The reaction [C2H2N3]* + Hf(NMe2)4 → NMe2* + [C2H2N3]Hf(NMe2)3 (Hf(NMe2)4 = tetrakis(dimethylamido)hafnium) at a full inhibitor layer of 1,2,4-triazole (bound by triazole + NH2* → C2H2N3* + NH3; 3.4 per nm²), less one molecule per cell, on a-Si$_{3}$N$_{4}$ with an areal density of 4.3 per nm² for NH$_{2}$ and 4.3 per nm² for NH (1.16 nm² surface unit cell) was studied in rev-vdW-DF2//r2SCAN+rVV10 (remark: not checked against measurements; its edge-sharing tetrahedra may be unusually reactive; one patch of a glass that a learned potential made; the slab has a lower form), where its energy of the transition state with respect to the separated reactants equals 0.84 eV, its E$_{a}$ from the adsorbed state equals 1.91 eV, its ΔE$_{r}$ for forming the adsorbed products from the non-interacting reactants equals -1.43 eV and its overall reaction energy, separated reactants to separated products equals -0.75 eV. Within r2SCAN+rVV10, the reaction [C5HF6O2]* + MoO2Cl2 → Cl* + [C5HF6O2]MoO2Cl at a full inhibitor layer of hexafluoroacetylacetone (enol) (bound by Hhfac + OH* → C5HO2F6* + H2O; 2.7 per nm²), less one molecule per cell, on amorphous Al$_{2}$O$_{3}$ with 7.2 OH/nm² (1.11 nm² surface unit cell) (remark: not checked against measurements; from a constrained structure, not a true saddle; one patch of a glass that a learned potential made; the constraint may raise the top; the products lie above the transition state; the slab has a lower form) is found to have an energy of the transition state with respect to the separated reactants of 0.46 eV. The reaction [C8H20NSi]* + HfCl4 → Cl* + [C8H20NSi]HfCl3* at a full inhibitor layer of butyl(dimethylamino)dimethylsilane (bound by SiMe2(nBu)(NMe2) → SiC8H20N* + ½ H2; 2.0 per nm²) on clean (110) facet of W (1.48 nm² surface unit cell) was studied in r2SCAN+rVV10 (remark: not checked against measurements; from a constrained structure, not a true saddle), where its energy of the transition state with respect to the separated reactants equals 0.61 eV and its E$_{a}$ from the adsorbed state equals 1.03 eV. The reaction Ru(dmbd)(CO)3 → Ru(dmbd)(CO)2* + CO* (Ru(dmbd)(CO)3 = tricarbonyl(2,3-dimethylbutadiene)ruthenium) at a full inhibitor layer of aniline (bound by aniline → C6H6N* + ½ H2; 4.5 per nm²) on bare TiN(100) surface (1.78 nm² surface unit cell) was studied in r2SCAN+rVV10 (remark: not checked against measurements; from a constrained structure, not a true saddle; its electronic state is in doubt; the inhibitors move aside, over an unknown barrier), where its energy of the transition state with respect to the separated reactants equals 3.39 eV, its E$_{a}$ from the adsorbed state equals 3.83 eV and its shift of the transition-state energy by the inhibitor, inhibited less uninhibited surface, each at its best site equals 4.38 eV. The reaction O-H* + Ru(EtCp)2 → O-Ru(EtCp)* + EtCpH (Ru(EtCp)2 = bis(ethylcyclopentadienyl)ruthenium) at a full inhibitor layer of bis(dimethylamino)dimethylsilane (bound by SiMe2(NMe2)2 + H* → SiC4H12N* + C2H7N; 1.7 per nm²) on amorphous HfO2 with 6.7 OH per nm² (1.19 nm² cell) was studied in rev-vdW-DF2//r2SCAN+rVV10 (remark: not checked against measurements; a surface atom is drawn up, over an unknown barrier; an unconfirmed saddle; one patch of a glass that a learned potential made), where its energy of the transition state with respect to the separated reactants equals 3.03 eV, its E$_{a}$ from the adsorbed state equals 3.70 eV and its shift of the transition-state energy by the inhibitor, inhibited less uninhibited surface, each at its best site equals 2.21 eV. The reaction Hf(MeCp)2Me(OMe) → C14H19HfO* + H* (by C-H scission; Hf(MeCp)2Me(OMe) = methoxo(methyl)bis(methylcyclopentadienyl)hafnium) at a full inhibitor layer of butylphosphonic acid (bound by BuPO3H2 → PC4H10O3* + ½ H2; 5.7 per nm²) on bare Ru(0001) (1.57 nm² cell) was studied in rev-vdW-DF2//r2SCAN+rVV10 (remark: not checked against measurements; a surface atom is drawn up, over an unknown barrier; from a constrained structure, not a true saddle; the reference layer relaxed to a lower form), where its energy of the transition state with respect to the separated reactants equals 7.48 eV, its E$_{a}$ from the adsorbed state equals 8.07 eV and its shift of the transition-state energy by the inhibitor, inhibited less uninhibited surface, each at its best site equals 9.21 eV. Within r2SCAN+rVV10, the reaction Ru(acac)2(CO)2 → Ru(acac)2(CO)* + CO (Ru(acac)2(CO)2 = bis(acetylacetonato)dicarbonylruthenium) at a full inhibitor layer of acetic acid (bound by AcOH + OH* → C2H3O2* + H2O; 3.4 per nm²), less one molecule per cell, on amorphous SiO$_{2}$ with 4.1 OH/nm² (1.45 nm² surface unit cell) (remark: not checked against measurements; one patch of a glass that a learned potential made; the slab has a lower form) is found to have an energy of the transition state with respect to the separated reactants of 1.19 eV, an E$_{a}$ from the adsorbed state of 2.18 eV, a shift of the transition-state energy by the inhibitor, inhibited less uninhibited surface, each at its best site of 0.38 eV, a ΔE$_{r}$ for forming the adsorbed products from the non-interacting reactants of 0.60 eV and an overall reaction energy, separated reactants to separated products of 0.84 eV. Within rev-vdW-DF2//r2SCAN+rVV10, the reaction Ru(EtCp)2 → C14H17Ru* + H* (by C-H scission, and then H2O leaves to the gas; Ru(EtCp)2 = bis(ethylcyclopentadienyl)ruthenium) at a full inhibitor layer of aniline (bound by aniline + OH* → C6H6N* + H2O; 4.2 per nm²), less one molecule per cell, on OH-covered Cu$_{2}$O(100) (5.6 bridging OH per nm²), a model for native Cu oxide (1.43 nm² surface unit cell) (remark: not checked against measurements; an unconfirmed saddle) is found to have an energy of the transition state with respect to the separated reactants of 0.83 eV, an E$_{a}$ from the adsorbed state of 1.52 eV and a shift of the transition-state energy by the inhibitor, inhibited less uninhibited surface, each at its best site of 0.13 eV. Within rev-vdW-DF2//r2SCAN+rVV10, the reaction Hf(NMe2)4 → C8H23HfN4* + H* (by C-H scission; Hf(NMe2)4 = tetrakis(dimethylamido)hafnium) at a full inhibitor layer of pyridine (bound by pyridine → C5H4N* + ½ H2; 4.7 per nm²) on bare Cu(111) (1.48 nm² cell) (remark: not checked against measurements; the inhibitors move aside, over an unknown barrier) is found to have an energy of the transition state with respect to the separated reactants of 2.19 eV and an E$_{a}$ from the adsorbed state of 2.74 eV. The reaction [C5H7O2]* + Ru(tmm)(CO)3 → [C5H7O2]Ru(tmm)(CO)2* + CO (Ru(tmm)(CO)3 = tricarbonyl(trimethylenemethane)ruthenium) at a full inhibitor layer of acetylacetone (enol) (bound by Hacac + OH* → C5H7O2* + H2O; 3.0 per nm²), less one molecule per cell, on hydroxylated m-ZrO$_{2}$($\bar{1}$11) slab carrying 4.5 bridging OH per nm² (1.33 nm² surface unit cell) was studied in r2SCAN+rVV10 (remark: not checked against measurements; from a constrained structure, not a true saddle; the reference layer relaxed to a lower form), where its energy of the transition state with respect to the separated reactants equals 1.81 eV and its E$_{a}$ from the adsorbed state equals 2.42 eV. Within optB88-vdW//r2SCAN+rVV10, the reaction O-H* + Ti(NMe2)4 → O-Ti(NMe2)3* + HNMe2 (Ti(NMe2)4 = tetrakis(dimethylamido)titanium) at a full inhibitor layer of acetic acid (bound by AcOH + OH* → C2H3O2* + H2O; 4.1 per nm²), less one molecule per cell, on amorphous TiO$_{2}$ with 4.1 OH/nm² (1.46 nm² surface unit cell) (remark: not checked against measurements; from a constrained structure, not a true saddle; one patch of a glass that a learned potential made) is found to have an energy of the transition state with respect to the separated reactants of -1.05 eV. The reaction Mo(C6H6)2 → C12H11Mo* + H* (by C-H scission) at a full inhibitor layer of (dimethylamino)trimethylsilane (bound by SiMe3(NMe2) → SiC5H14N* + ½ H2; 2.0 per nm²) on clean (110) facet of Mo (1.54 nm² surface unit cell) was studied in rev-vdW-DF2//r2SCAN+rVV10 (remark: not checked against measurements; a structure isn't fully relaxed; an unconfirmed saddle; the inhibitors move aside, over an unknown barrier), where its energy of the transition state with respect to the separated reactants equals 0.60 eV and its shift of the transition-state energy by the inhibitor, inhibited less uninhibited surface, each at its best site equals 3.53 eV.